Computed values

| Crystal | System | Theory | Density of states within about 0.2 eV of the Fermi energy [states/eV per atom] | ΔE vs. the undeformed cell [meV/atom] | Mean in-plane stress (σxx + σyy)/2 (negative in compression) [N/m] |
|---|---|---|---|---|---|
| NbS2 | ultrathin sheet, +1.5% biaxial strain in its plane | GGA-PBEsol | 0.878 | 6.103 | 2.172 |